orthorhombic CdBa₂Sb₂(100) (Cmc2₁) (slab thickness = 7.3 Å) was studied in GGA-PBEsol, where its ionisation energy equals 3.56 eV. Within r²SCAN, a sheet of CoTeMoO₆ is found to have an ionisation energy of 6.53 eV. A sheet of trigonal BSe (P-3m1) (3-layer-thick film) was studied in LDA+SOC, where its ionisation energy equals 5.35 eV. The (11-20) surface of Mg2CdHgSe4 (P3m1) (8.6 Å film) was studied in N12, where its ionisation energy equals 5.54 eV.